DFT results

[DFT-r2SCAN] SbSc5Te4 [I4/m]: net moment = 0.00 μB/atom
[r²SCAN+rVV10] pyrite iridium dioxide: net moment = 0.19 μB/atom
[DFT-HSE06] Ir2NiO24Sr7Ti6 [P1]: net moment = 0.00 μB/atom
[r²SCAN+rVV10] Bi3PtO7 [C2221]: net moment = 0.00 μB/atom